Simulation summary

Formula & Case & Functional & Remark & 0 K thermochemical threshold energy [eV] \\
\hline
gas-phase dissociative ionization e⁻ + HfCp2Cl2 → HfCpCl2⁺ + Cp + 2 e⁻ & - & B2GP-PLYP-D3(BJ)//ωB97X-D3(BJ) & not checked against measurements & 10.89 \\
gas-phase negative ion formation via e⁻ + SbFCl → SbCl⁻ + F & - & B2GP-PLYP-D3(BJ)//ωB97X-D3(BJ) & not checked against measurements & 2.85 \\
gas-phase negative ion formation via e⁻ + ClOF → ClF⁻ + O & - & ωB97M-V//ωB97X-D3(BJ) & not checked against measurements & -0.69 \\
electron-induced heterolysis MoO2Cl(OH) → MoO2Cl⁺ + OH⁻ in the gas phase & - & PBE0-D3(BJ)//ωB97X-D3(BJ) & not checked against measurements & 12.28 \\
gas-phase B(SH)⁺ production via e⁻ + B(SH)2 → B(SH)⁺ + SH + 2e⁻ & - & ωB97M-V//ωB97X-D3(BJ) & not checked against measurements & 12.50 \\
gas-phase negative ion formation via e⁻ + Si2H5Cl → SiH3SiHCl⁻ + H & parent molecule: chlorodisilane & PBE0-D3(BJ)//ωB97X-D3(BJ) & not checked against measurements & 1.51 \\
the gas-phase dissociative ionization e⁻ + PdOBr → PdO + Br⁺ + 2 e⁻ & - & ωB97M-V//ωB97X-D3(BJ) & not checked against measurements & 13.97 \\
gas-phase dissociative ionization e⁻ + ScCp → Sc⁺ + Cp + 2 e⁻ & - & ωB97M-V//ωB97X-D3(BJ) & not checked against measurements & 9.89 \\
gas-phase dissociative electron attachment e⁻ + MoCp(allyl)(CO) → MoCp(allyl)⁻ + CO & - & r²SCAN-D4//ωB97X-D3(BJ) & not checked against measurements; a ground state's spin is unsure & 1.37 \\
gas-phase ion-pair formation e⁻ + GaMe(OSiMe3) → GaMe⁺ + OSiMe3⁻ + e⁻ & - & ωB97M-V//ωB97X-D3(BJ) & not checked against measurements & 7.93 \\
OH⁻ + WCl2 fragmentation channel in DEA to gaseous WCl2(OH) & - & CCSD(T)//ωB97X-D3(BJ) & not checked against measurements; a ground state's spin is unsure & 3.03 \\
reaction CH2FCHF2(g) + e⁻ → CH2FCF2(g) + H⁻(g) & parent molecule: 1,1,2-trifluoroethane & CCSD(T)//ωB97X-D3(BJ) & not checked against measurements & 3.61 \\